Tb2CI2 in No. 164 | the Bethe-Salpeter equation for an X-ray absorption spectrum (on r2SCAN's bands) | BSE absorption cross-section at the first C K-edge peak: 0.90 Mb
ScIrAl in Pnma, no spin | DFT-r2SCAN | volume per atom: 17.0 Å³/atom
Zr3Ir in I-42m, (001) surface | DFT-r2SCAN | work function: 3.22 eV
Ruddlesden–Popper Zr2Ba3O7 | DD-RSH-CAM with spin-orbit coupling | theoretical E_g^dir − E_g (DD-RSH-CAM): 0.22 eV
Zr8C4O3 in No. 12 | DFT-r2SCAN | formation energy per atom: -1.72 eV per atom
ordered AgCd0.5Zn0.5 in No. 123 | DFT-r2SCAN | density: 9.55 g/cc | energy above the lowest-energy combination of other phases: 9 meV atom⁻¹ | cohesive energy: 2.12 eV per atom | DOS at E_F: 0.23 per eV per atom
BeHg3Te4 in No. 215 | DFT-r2SCAN | r2SCAN-calculated ε_inf: 11.56
HfZrTi2P2 in I4mm | DFT-r2SCAN | density: 7.28 g/cc | energy above the lowest-energy combination of other phases: 9 meV atom⁻¹ | cohesive energy: 5.94 eV per atom | DOS at E_F: 0.42 per eV per atom
Nb6Mg3O11 in No. 164 | r2SCAN+U | net spin moment: 0.00 Bohr magnetons per atom
ordered Cd0.75Zn0.25Se in No. 121 | r2SCAN+rVV10 | volume per atom: 26.8 Å³/atom
ZnCs4P2 in No. 166 | perturbation theory (r2SCAN+U) | ion-clamped dielectric constant passed to AMSET: 4.6
Zr3GeO in No. 63 | isotropic Eliashberg theory in r2SCAN | superconducting transition temperature from isotropic Eliashberg theory: 0.0 K
HoPt in Pnma | DFT-r2SCAN | volume per atom: 21.5 Å³/atom
Zn4Ta2O9 in P-3c1 | DFT-r2SCAN | rigidity modulus: 57 GPa | Young's modulus of elasticity: 155 GPa
ScHfGe4 in Amm2 | DFT-r2SCAN | formation energy per atom: -0.54 eV per atom
Ga3Te4 in No. 215 | r2SCAN+rVV10, harmonic | minimum optical phonon frequency at q = 0 (r2SCAN, imaginary given as negative): 46 cm^-1 | r2SCAN wavenumber of the highest optical mode at Γ excluding the non-analytical term: 199 cm^-1 | DFT (r2SCAN) frequency of the lowest-lying period-doubling lattice mode (imaginary taken as negative): 29 cm^-1 | r²SCAN minimum phonon frequency (negative if imaginary, otherwise set to 0): 0 cm^-1 | highest r2SCAN phonon frequency: 199 cm^-1 | ⟨ω_ph⟩ (r2SCAN): 111 cm^-1